Calculated properties

GFN1-xTB (tight binding) run on Sn3CSi12 (#156) finished: SnSi3–CSi3 mixing energy (P3m1 endmembers as reference) = -43.47 meV/atom
GGA-PBE run on SnC3Si12 (P3m1) (remark: doubtful: it includes the strain energy of another functional's geometry) finished: SnSi3–CSi3 mixing energy (P3m1 endmembers as reference) = 40.62 meV/atom